freestanding (111)-oriented ZrO2 thin film 8 cation layers thick, cut from the ferroelectric orthorhombic Pca2_1 phase, polar axis c, with 1 × (F⁻ added on the positive face and O replaced by F on the negative face) per 46 Å² cell by r2SCAN on r2SCAN+rVV10 geometries (remark: not checked against measurements) => E_surf (mean of both faces, relative to the crystal and free HF and H2O at 0 K) 0.78 J m⁻², formation energy relative to bulk monoclinic P21/c and gas-phase HF and H2O at 0 K 189.1 meV per cation, relative energy of the parent bulk polymorph, referenced to bulk monoclinic P21/c 50.0 meV per cation, energy of reaction of HF with the clean slab to give surface charges and H2O, per charge pair (negative if downhill) -3.726 eV, vacuum level step across the film (positive-polarization side minus negative-polarization side) 0.29 eV
freestanding (101)-oriented Hf0.5Zr0.5O2 thin film 8 cation layers thick, cut from the ferroelectric orthorhombic Pca2_1 phase, polar axis c, Hf and Zr in alternate planes, with 1 × (O replaced by N on the positive face and H⁺ added on the negative face) per 37 Å² cell by HSE06 on r2SCAN+rVV10 geometries (remark: not checked against measurements) => E_surf (mean of both faces, relative to the crystal and free NH3 and H2O at 0 K) 1.90 J m⁻², formation energy relative to bulk monoclinic P21/c and gas-phase NH3 and H2O at 0 K 611.4 meV per cation, relative energy of the parent bulk polymorph, referenced to bulk monoclinic P21/c 66.5 meV per cation, energy of reaction of NH3 with the clean slab to give surface charges and H2O, per charge pair (negative if downhill) 0.469 eV
antipolar Pbca HfO2 (210) slab in vacuum (5 cation layers), indexed on a 10.0 × 5.2 × 5.0 Å cell, bare by r2SCAN+rVV10 (remark: not checked against measurements) => E_surf (mean of both faces) 2.18 J m⁻², total energy relative to the bulk m-phase (P21/c) 1012.2 meV per cation, relative energy of the parent bulk polymorph, referenced to bulk monoclinic P21/c 24.0 meV per cation, size of the vacuum-level shift from one face to the other 0.09 eV